{"formula": "ZrO2 + 9.38 at.% Y + 9.38 at.% V (cation basis), orthorhombic Pbca, antipolar", "case": "zero pressure, one Zr26Y3V3O64 SQS", "xc": "HSE06 on r²SCAN+rVV10 geometries", "remark": "not checked against measurements; the polar phase is strongly distorted", "highest occupied level relative to that of the polar Pca2_1 phase, aligned at the anions [eV]": 0.02, "CBO with respect to the polar Pca21 phase, aligned at the anions [eV]": -0.42}
{"formula": "In-Zn-O in the amorphous phase (In:Zn at. ratio 5:1)", "case": "O atom (bonded to 4 In; 3.57 Å from the defect) at interstitial H (charge -1; as a hydroxyl; nearest metals In at 2.4 Å, Zn at 2.5 Å, In at 2.7 Å, In at 2.9 Å and In at 2.9 Å)", "xc": "DFT-r2SCAN", "remark": "such values missed their lab check; a learned potential made the glass; it may ionize in a larger cell; metals trap two of the electrons, and in HSE06 such forms are almost never as stable as charge +1", "oxygen-17 quadrupolar coupling C_Q [MHz]": -2.13, "ηQ": 0.64}
{"formula": "gaseous Fe(CO)4(N2)", "case": "name: tetracarbonyl(dinitrogen)iron", "xc": "binary-encounter-Bethe (BEB) theory on G0W0 levels//ωB97X-D3(BJ)", "remark": "not checked against measurements", "Maxwellian electron-impact ionization rate coefficient at Te = 2 eV [m³/s]": 4.9e-16, "Maxwellian electron-impact ionization rate coefficient at Te = 3 eV [m³/s]": 3.1e-15, "Maxwellian electron-impact ionization rate coefficient at Te = 5 eV [m³/s]": 1.9e-14, "Maxwellian electron-impact ionization rate coefficient at Te = 10 eV [m³/s]": 1e-13}
{"formula": "Ga-Zn-O in the amorphous phase (Ga:Zn at. ratio 1:5)", "case": "60 Zn atoms, no defects, quench #3", "xc": "DFT-r2SCAN", "remark": "not checked against measurements; a learned potential made the glass", "site-to-site standard deviation of the initial-state zinc 1s core-level shift [eV]": 0.35, "initial-state min(EB) − ⟨EB⟩ for Zn 1s [eV]": -0.76, "max. initial-state Zn 1s BE shift (vs. the mean of these Zn atoms) [eV]": 1.10}
{"formula": "TS4 of Si-N bond breaking in SiF3-N(SiH3)2 (SiN_x cluster model) by HF in water", "case": "6 further explicit waters, etchant at 1 mol/L, associative path; at this point: H transfer", "xc": "B3LYP-D4/C-PCM", "silicon–nitrogen separation along the bond to the leaving group [Å]": 2.025, "magnitude of the imaginary frequency ν‡ [cm⁻¹]": 416}
{"formula": "the reaction HF* → F* + H* on Al/Ir-terminated IrAl(110) precovered with 11.7 F per nm²", "case": "1.02 nm² cell", "xc": "optB88-vdW//rev-vdW-DF2", "remark": "the same calculation in rev-vdW-DF2 missed its lab check on clean surfaces' barriers; the layer has a lower arrangement that the search missed; the surface itself rearranges; counts from the reactant's rearranged layer; the top may be too high, as its layer is in a higher form than the reactant's; may include a further rebuilding of the surface; any barrier to entering the layer is left out", "transition-state energy referenced to the vapor-phase reactant [eV]": 0.09}
{"formula": "reaction SiH3CH3* → CH3* + SiH3* on Si-terminated CoSi2(111) precovered with 3.4 acac per nm²", "case": "1.49 nm² cell, acac: acetylacetonate", "xc": "harmonic transition-state theory on rev-vdW-DF2", "remark": "this method missed its lab check on clean surfaces' barriers; the surface itself rearranges; the layer has a lower arrangement that the search missed; the layer rearranges into a higher form than its reference, and a lower one may exist; the barrier may be too low, as DFT didn't follow the whole path", "lg(k_fwd/s⁻¹) at 200 °C": -5.6, "lg(k_fwd/s⁻¹) at 300 °C": -2.5, "lg(k_fwd/s⁻¹) at 400 °C": -0.4}
{"formula": "rocksalt-structured AlN with 4.17% of its cation sites taken by Mg and 4.17% by Ge", "case": "zero pressure, one Al44Mg2Ge2N48 SQS", "xc": "DFT-r2SCAN", "remark": "the same calculation in r2SCAN+rVV10 missed its lab check", "total energy relative to the wurtzite structure [meV per formula unit]": 364.1}
{"formula": "antiparallel two-layer stack whose upper MgBr2 layer glides over the lower HfSe2 layer from AbC AcB to AbC BaC stacking order", "case": "site order bottom to top, uppercase = anion, coherently strained layers", "xc": "DFT (LDA)", "remark": "not checked against measurements; the LDA lacks long-range dispersion", "interlayer binding energy per area in AbC AcB stacking [meV/Å²]": 9.00}
{"formula": "amorphous In-Zn oxide (In:Zn = 1:1)", "case": "O atom (bonded to 3 In and 1 Zn at 1.96 to 2.23 Å), defect-free, quenched sample 5", "xc": "DFT-r2SCAN", "remark": "such values missed their lab check; a learned potential made the glass", "oxygen-17 quadrupolar coupling C_Q [MHz]": -1.65, "ηQ": 0.62}
{"formula": "α-cristobalite SiO2(101) with 4.9 single silanols per nm²", "case": "band of the Si-O stretch of OH bonded to Si (mixed with the motion of the slab's own bonds; 2 modes per cell) at the reacting site after the step O-H* + Si(nPr)Cl3 → O-SiCl3* + C3H8, 1.6 nm² cell", "xc": "DFT-PBEsol", "remark": "not checked against measurements; the product may have lower forms", "IR intensity per cell with the field normal to the surface [km/mol]": 25}
{"formula": "loss of H⁺ from [RhCl(H2O)5]²⁺ to form [RhCl(OH)(H2O)4]⁺ in aqueous solution", "xc": "ωB97M-V/C-PCM//B3LYP-D4 with no outer waters and a literature proton hydration energy", "remark": "the same calculation in ωB97M-V/SMD missed its lab check", "negative base-10 logarithm of the acid dissociation constant at 25 °C": -6.9}
{"formula": "near-interfacial V_O defect with one N atom added, a-HfO2 on a-SiO2", "case": "1.2 Å from interface 1 on the amorphous HfO2 side", "xc": "DFT-r2SCAN", "remark": "one site in one model; a metastable level in HSE06; includes a wider rearrangement of the stack; the same calculation in HSE06 missed its lab check", "(+2/+1) charge transition level above the VBM of amorphous HfO2 [eV]": 1.72, "(+1/0) charge transition level above the VBM of amorphous HfO2 [eV]": 1.13}
{"formula": "otherwise H-passivated Si(001)-2×1 surface with rebonded SB steps", "case": "reaction SiH3Cl(g) → SiH2Cl* + H* (dissociative adsorption) at the two atoms of the upper terrace's last dimer (bare Si and bare Si), surface cell area 4.73 nm²", "xc": "HSE06-D3(BJ)//r²SCAN+rVV10 with a CCSD(T) cluster correction", "remark": "r2SCAN+rVV10 missed its lab check on barriers", "Ea from the adsorbed state [eV]": 0.52, "saddle-point energy relative to the separated reactants [eV]": 0.16, "Ea,rev [eV]": 2.37, "overall energy barrier (largest rise from any state to a later one) [eV]": 0.52}
{"formula": "clean InN (10-10) facet", "case": "reaction AlCl3(g) → AlCl2* + Cl* (dissociative adsorption; AlCl2 goes to the N atom and Cl to the In atom) at two bonded surface atoms (bare In and bare N), surface cell area 1.61 nm²", "xc": "transition-state theory on r²SCAN+rVV10", "remark": "this method missed its lab check on barriers; the saddle may be that of another motion", "log10(k/s⁻¹) from the adsorbed state at 400 °C": 8.8, "log10(k/s⁻¹) from the adsorbed state at 550 °C": 9.5, "log10(k/s⁻¹) from the adsorbed state at 700 °C": 10.0}
{"formula": "amorphous In-Ga-Zn-O (In:Ga:Zn = 1:3:6)", "case": "O atom (bonded to 1 In and 4 Zn; 3.10 Å from the defect) at interstitial H (charge +1; as a hydroxyl; nearest metals Zn at 2.4 Å, Zn at 2.4 Å, Zn at 2.5 Å, In at 2.8 Å and Ga at 2.8 Å)", "xc": "DFT-r2SCAN", "remark": "not checked against measurements; a learned potential made the glass; includes a lasting rearrangement of the glass; without the cell's charged background, about 0.2 eV higher per unit of positive charge; with the core hole its sign may differ", "O 1s binding energy shift in the initial-state approximation, relative to the O mean in the pristine film [eV]": 0.41, "initial-state O 1s core-level binding energy shift relative to the same atom in the defect-free structure [eV]": 0.01}